Simulation summary

formula; space group; theory; result
Ti4SnC2Bi; P-6m2; DFT (r2SCAN); "2p orbital population per C atom (occupied states) 3.4; centre of gravity of the occupied C 2p states with respect to the Fermi energy -3.73 eV; 6s orbital population per Bi atom (occupied states) 1.8; centre of gravity of the occupied Bi 6s states with respect to the Fermi energy -11.95 eV; 6p orbital population per Bi atom (occupied states) 3.5"
Ti2AsTe6; C2/m; r2SCAN+rVV10; "3d orbital population per Ti atom (occupied states) 2.8; centre of gravity of the occupied Ti 3d states with respect to the Fermi energy -2.11 eV; 4s orbital population per As atom (occupied states) 1.9; centre of gravity of the occupied As 4s states with respect to the Fermi energy -10.81 eV; 4p orbital population per As atom (occupied states) 3.0; centre of gravity of the occupied As 4p states with respect to the Fermi energy -4.32 eV"
ZnAl2Se4; P-42m; DFT (r2SCAN); "3d orbital population per Zn atom (occupied states) 10; VBM-referenced center of mass of the occupied Zn 3d partial DOS -6.25 eV; 3p orbital population per Al atom (occupied states) 1.6; 4p orbital population per Se atom (occupied states) 4.7; VBM-referenced center of mass of the occupied Se 4p partial DOS -2.25 eV"
InCu2Y6; Immm; DFT (r2SCAN); "5p orbital population per In atom (occupied states) 2.7; centre of gravity of the occupied In 5p states with respect to the Fermi energy -1.70 eV"
Cd4CsAs3; P4/mmm; r2SCAN+rVV10; "4p orbital population per As atom (occupied states) 4.6; VBM-referenced center of mass of the occupied As 4p partial DOS -2.35 eV"
YAu8Al4; I4/mmm; DFT (r2SCAN); "4d orbital population per Y atom (occupied states) 2.1; centre of gravity of the occupied Y 4d states with respect to the Fermi energy -3.28 eV; 5d orbital population per Au atom (occupied states) 9.6; centre of gravity of the occupied Au 5d states with respect to the Fermi energy -5.21 eV; 3p orbital population per Al atom (occupied states) 2.6; centre of gravity of the occupied Al 3p states with respect to the Fermi energy -4.45 eV"
SnBa2OF6; Cc; DFT (r2SCAN); "5p orbital population per Ba atom (occupied states) 5.9; VBM-referenced center of mass of the occupied Ba 5p partial DOS -9.18 eV; 5s orbital population per Sn atom (occupied states) 0.6; VBM-referenced center of mass of the occupied Sn 5s partial DOS -6.31 eV; 5p orbital population per Sn atom (occupied states) 0.8; VBM-referenced center of mass of the occupied Sn 5p partial DOS -3.76 eV"
AlGaZn14; P4/mmm; DFT (r2SCAN); "3d orbital population per Zn atom (occupied states) 10; centre of gravity of the occupied Zn 3d states with respect to the Fermi energy -7.91 eV; 4s orbital population per Ga atom (occupied states) 1.7; centre of gravity of the occupied Ga 4s states with respect to the Fermi energy -6.58 eV; 4p orbital population per Ga atom (occupied states) 3.3; centre of gravity of the occupied Ga 4p states with respect to the Fermi energy -4.16 eV"
Mo2As3; C2/m; DFT (r2SCAN); "4d orbital population per Mo atom (occupied states) 5.4; centre of gravity of the occupied Mo 4d states with respect to the Fermi energy -2.70 eV; 4s orbital population per As atom (occupied states) 1.6; centre of gravity of the occupied As 4s states with respect to the Fermi energy -11.32 eV; 4p orbital population per As atom (occupied states) 3.3; centre of gravity of the occupied As 4p states with respect to the Fermi energy -3.64 eV"
Pd7Ca2Si4; Pmn21; DFT (r2SCAN); "4d orbital population per Pd atom (occupied states) 9.3; centre of gravity of the occupied Pd 4d states with respect to the Fermi energy -3.76 eV; 3p orbital population per Si atom (occupied states) 3.0; centre of gravity of the occupied Si 3p states with respect to the Fermi energy -3.66 eV"
AgRu2La4; Cc; DFT (r2SCAN); "5d orbital population per La atom (occupied states) 2.2; centre of gravity of the occupied La 5d states with respect to the Fermi energy -1.87 eV; 4f orbital population per La atom (occupied states) 0.2; centre of gravity of the occupied La 4f states with respect to the Fermi energy -1.73 eV; 4d orbital population per Ru atom (occupied states) 7.4; centre of gravity of the occupied Ru 4d states with respect to the Fermi energy -2.00 eV"
Au8Pd4Ca; I4/mmm; DFT (r2SCAN); "4d orbital population per Pd atom (occupied states) 9.4; centre of gravity of the occupied Pd 4d states with respect to the Fermi energy -2.43 eV; 5d orbital population per Au atom (occupied states) 9.8; centre of gravity of the occupied Au 5d states with respect to the Fermi energy -4.00 eV"
AgCa2Sb; Fm-3m; r2SCAN+rVV10; "4d orbital population per Ag atom (occupied states) 9.9; centre of gravity of the occupied Ag 4d states with respect to the Fermi energy -5.39 eV; 5s orbital population per Sb atom (occupied states) 1.8; centre of gravity of the occupied Sb 5s states with respect to the Fermi energy -10.00 eV; 5p orbital population per Sb atom (occupied states) 4.7; centre of gravity of the occupied Sb 5p states with respect to the Fermi energy -3.10 eV"
UGdH2I4; P-6m2; r2SCAN+rVV10; "1s orbital population per H atom (occupied states) 1.1; VBM-referenced center of mass of the occupied H 1s partial DOS -4.46 eV; 5p orbital population per I atom (occupied states) 5.1; VBM-referenced center of mass of the occupied I 5p partial DOS -3.90 eV"
Nb4TiTe8; P63/mmc; r2SCAN+rVV10; "3d orbital population per Ti atom (occupied states) 2.9; centre of gravity of the occupied Ti 3d states with respect to the Fermi energy -1.96 eV; 4d orbital population per Nb atom (occupied states) 4.4; centre of gravity of the occupied Nb 4d states with respect to the Fermi energy -2.26 eV; 5s orbital population per Te atom (occupied states) 1.7; centre of gravity of the occupied Te 5s states with respect to the Fermi energy -11.56 eV"
LaRhGa4; Cmcm; DFT (r2SCAN); "4s orbital population per Ga atom (occupied states) 1.1; centre of gravity of the occupied Ga 4s states with respect to the Fermi energy -6.22 eV; 4p orbital population per Ga atom (occupied states) 1.9; centre of gravity of the occupied Ga 4p states with respect to the Fermi energy -3.17 eV"
RbAgMnCl4; P21/m; r2SCAN+U+rVV10; "4p orbital population per Rb atom (occupied states) 6.0; VBM-referenced center of mass of the occupied Rb 4p partial DOS -9.56 eV; 4d orbital population per Ag atom (occupied states) 9.9; VBM-referenced center of mass of the occupied Ag 4d partial DOS -1.71 eV; 3d orbital population per Mn atom (occupied states) 5.2; VBM-referenced center of mass of the occupied Mn 3d partial DOS -2.87 eV"
Ga2Co2LaB; P4/mmm; DFT (r2SCAN); "4s orbital population per Ga atom (occupied states) 1.1; centre of gravity of the occupied Ga 4s states with respect to the Fermi energy -6.64 eV; 4p orbital population per Ga atom (occupied states) 2.1; centre of gravity of the occupied Ga 4p states with respect to the Fermi energy -3.00 eV; 2p orbital population per B atom (occupied states) 2.5; centre of gravity of the occupied B 2p states with respect to the Fermi energy -3.56 eV"
Ba5Nb2O9(O2); C2/c; DFT (r2SCAN); "5p orbital population per Ba atom (occupied states) 5.9; VBM-referenced center of mass of the occupied Ba 5p partial DOS -11.36 eV; 4d orbital population per Nb atom (occupied states) 2.6; VBM-referenced center of mass of the occupied Nb 4d partial DOS -3.89 eV; 2p orbital population per O atom (occupied states) 5.0; VBM-referenced center of mass of the occupied O 2p partial DOS -2.50 eV"
Cs4HTeI; I4mm; r2SCAN+rVV10; "5p orbital population per Te atom (occupied states) 5.4; VBM-referenced center of mass of the occupied Te 5p partial DOS -0.26 eV; 5p orbital population per I atom (occupied states) 5.7; VBM-referenced center of mass of the occupied I 5p partial DOS -2.66 eV"
K2SbF5; Cmcm; DFT (r2SCAN); "2p orbital population per F atom (occupied states) 5.7; VBM-referenced center of mass of the occupied F 2p partial DOS -3.24 eV"
Cu3NbP4O16; Pm; DFT (r2SCAN); "3d orbital population per Cu atom (occupied states) 9.1; centre of gravity of the occupied Cu 3d states with respect to the Fermi energy -2.70 eV; 4d orbital population per Nb atom (occupied states) 2.5; centre of gravity of the occupied Nb 4d states with respect to the Fermi energy -5.96 eV; 3p orbital population per P atom (occupied states) 1.0; centre of gravity of the occupied P 3p states with respect to the Fermi energy -6.12 eV"
CaLa2RhO6; P21/c; DFT (r2SCAN); "5d orbital population per La atom (occupied states) 1.2; VBM-referenced center of mass of the occupied La 5d partial DOS -3.47 eV; 4f orbital population per La atom (occupied states) 0.2; VBM-referenced center of mass of the occupied La 4f partial DOS -2.55 eV; 4d orbital population per Rh atom (occupied states) 6.9; VBM-referenced center of mass of the occupied Rh 4d partial DOS -3.37 eV"
YTlP2Se6; P21; r2SCAN+rVV10; "6s orbital population per Tl atom (occupied states) 2.0; VBM-referenced center of mass of the occupied Tl 6s partial DOS -4.06 eV; 6p orbital population per Tl atom (occupied states) 1.0; 4d orbital population per Y atom (occupied states) 1.7; 3p orbital population per P atom (occupied states) 3.0; 4p orbital population per Se atom (occupied states) 4.4"